{"formula": "BaCaPd10", "sg": "Pmmm", "xc": "r²SCAN", "absorption cross section per unit volume of a small sphere in water from 400 to 700 nm [μm²/μm³]": 19, "absorption cross section per unit volume of a small sphere in water from 700 to 1350 nm [μm²/μm³]": 4.5}
{"formula": "Ba2Pd8P", "sg": "Amm2", "xc": "r²SCAN", "absorption cross section per unit volume of a small sphere in water from 400 to 700 nm [μm²/μm³]": 18, "absorption cross section per unit volume of a small sphere in water from 700 to 1350 nm [μm²/μm³]": 5.7}
{"formula": "LiMn3Se2S4", "sg": "P-3m1", "xc": "r²SCAN+rVV10", "absorption cross section per unit volume of a small sphere in water from 400 to 700 nm [μm²/μm³]": 17, "absorption cross section per unit volume of a small sphere in water from 700 to 1350 nm [μm²/μm³]": 8.3}
{"formula": "tetragonal Ca2Pt4Ga3Sn", "sg": "P-4m2, #115", "xc": "r²SCAN", "absorption cross section per unit volume of a small sphere in water from 400 to 700 nm [μm²/μm³]": 26, "absorption cross section per unit volume of a small sphere in water from 700 to 1350 nm [μm²/μm³]": 4.3}
{"formula": "hexagonal BaMo3As3", "sg": "P6_3/m, #176", "xc": "r²SCAN", "absorption cross section per unit volume of a small sphere in water from 400 to 700 nm [μm²/μm³]": 8.5, "absorption cross section per unit volume of a small sphere in water from 700 to 1350 nm [μm²/μm³]": 3.7}
{"formula": "tetragonal MgPd6Cu", "sg": "P4/mmm, #123", "xc": "r²SCAN", "absorption cross section per unit volume of a small sphere in water from 400 to 700 nm [μm²/μm³]": 18, "absorption cross section per unit volume of a small sphere in water from 700 to 1350 nm [μm²/μm³]": 4.2}
{"formula": "KPaS2", "sg": "R-3m", "xc": "r²SCAN+rVV10", "absorption cross section per unit volume of a small sphere in water from 400 to 700 nm [μm²/μm³]": 12, "absorption cross section per unit volume of a small sphere in water from 700 to 1350 nm [μm²/μm³]": 8.4}
{"formula": "tetragonal La2Au4Zn3Ga", "sg": "P-4m2, #115", "xc": "r²SCAN", "absorption cross section per unit volume of a small sphere in water from 400 to 700 nm [μm²/μm³]": 26, "absorption cross section per unit volume of a small sphere in water from 700 to 1350 nm [μm²/μm³]": 4.2}
{"formula": "monoclinic SrMg3Al2", "sg": "C2/m, #12", "xc": "r²SCAN", "absorption cross section per unit volume of a small sphere in water from 400 to 700 nm [μm²/μm³]": 13, "absorption cross section per unit volume of a small sphere in water from 700 to 1350 nm [μm²/μm³]": 4.7}
{"formula": "orthorhombic BaPdCuAl5", "sg": "Imm2, #44", "xc": "r²SCAN", "absorption cross section per unit volume of a small sphere in water from 400 to 700 nm [μm²/μm³]": 13, "absorption cross section per unit volume of a small sphere in water from 700 to 1350 nm [μm²/μm³]": 5.6}
{"formula": "orthorhombic Rh4Pt", "sg": "Immm, #71", "xc": "r²SCAN", "absorption cross section per unit volume of a small sphere in water from 400 to 700 nm [μm²/μm³]": 6.8, "absorption cross section per unit volume of a small sphere in water from 700 to 1350 nm [μm²/μm³]": 1.4}
{"formula": "monoclinic Ca4RhAg", "sg": "C2/c, #15", "xc": "r²SCAN", "absorption cross section per unit volume of a small sphere in water from 400 to 700 nm [μm²/μm³]": 39, "absorption cross section per unit volume of a small sphere in water from 700 to 1350 nm [μm²/μm³]": 6.4}
{"formula": "BaPdAuIn2", "sg": "P4/nmm", "xc": "r²SCAN", "absorption cross section per unit volume of a small sphere in water from 400 to 700 nm [μm²/μm³]": 29, "absorption cross section per unit volume of a small sphere in water from 700 to 1350 nm [μm²/μm³]": 4.8}
{"formula": "orthorhombic CaPtGe", "sg": "Pnma, #62", "xc": "r²SCAN", "absorption cross section per unit volume of a small sphere in water from 400 to 700 nm [μm²/μm³]": 23, "absorption cross section per unit volume of a small sphere in water from 700 to 1350 nm [μm²/μm³]": 6.8}
{"formula": "ScHf2Pd4Ge4", "sg": "Immm", "xc": "r²SCAN", "absorption cross section per unit volume of a small sphere in water from 400 to 700 nm [μm²/μm³]": 12, "absorption cross section per unit volume of a small sphere in water from 700 to 1350 nm [μm²/μm³]": 4.5}
{"formula": "tetragonal Ca2Ni4Ge3P", "sg": "P4mm, #99", "xc": "r²SCAN", "absorption cross section per unit volume of a small sphere in water from 400 to 700 nm [μm²/μm³]": 20, "absorption cross section per unit volume of a small sphere in water from 700 to 1350 nm [μm²/μm³]": 9.2}
{"formula": "orthorhombic YAgTe2", "sg": "Amm2, #38", "xc": "r²SCAN+rVV10", "absorption cross section per unit volume of a small sphere in water from 400 to 700 nm [μm²/μm³]": 11, "absorption cross section per unit volume of a small sphere in water from 700 to 1350 nm [μm²/μm³]": 3.7}
{"formula": "Ca2Rh3AlSi4", "sg": "P-4m2", "xc": "r²SCAN", "absorption cross section per unit volume of a small sphere in water from 400 to 700 nm [μm²/μm³]": 28, "absorption cross section per unit volume of a small sphere in water from 700 to 1350 nm [μm²/μm³]": 4.4}
{"formula": "orthorhombic CaRuGa2", "sg": "Pnma, #62", "xc": "r²SCAN", "absorption cross section per unit volume of a small sphere in water from 400 to 700 nm [μm²/μm³]": 14, "absorption cross section per unit volume of a small sphere in water from 700 to 1350 nm [μm²/μm³]": 6.7}
{"formula": "BiZr4Te3", "sg": "Pmmn", "xc": "r²SCAN+rVV10", "absorption cross section per unit volume of a small sphere in water from 400 to 700 nm [μm²/μm³]": 14, "absorption cross section per unit volume of a small sphere in water from 700 to 1350 nm [μm²/μm³]": 4.8}
{"formula": "tetragonal MgNiBN", "sg": "P4/nmm, #129", "xc": "r²SCAN", "absorption cross section per unit volume of a small sphere in water from 400 to 700 nm [μm²/μm³]": 18, "absorption cross section per unit volume of a small sphere in water from 700 to 1350 nm [μm²/μm³]": 8.4}
{"formula": "hexagonal TaCrB4", "sg": "P6/mmm, #191", "xc": "r²SCAN", "absorption cross section per unit volume of a small sphere in water from 400 to 700 nm [μm²/μm³]": 14, "absorption cross section per unit volume of a small sphere in water from 700 to 1350 nm [μm²/μm³]": 3.8}
{"formula": "LaYSbO2", "sg": "I4mm", "xc": "r²SCAN", "absorption cross section per unit volume of a small sphere in water from 400 to 700 nm [μm²/μm³]": 13, "absorption cross section per unit volume of a small sphere in water from 700 to 1350 nm [μm²/μm³]": 20}
{"formula": "SrSn2", "sg": "R-3m", "xc": "r²SCAN", "absorption cross section per unit volume of a small sphere in water from 400 to 700 nm [μm²/μm³]": 9.7, "absorption cross section per unit volume of a small sphere in water from 700 to 1350 nm [μm²/μm³]": 1.6}